compound	functional	remark	separated-electrode WF [eV]	unrelaxed work of separation [J/m2]
largely disordered Zr<sub>3</sub>Ni on an Al<sub>2</sub>O<sub>3</sub> substrate	r2SCAN	a learned potential made the glass	3.342	4.015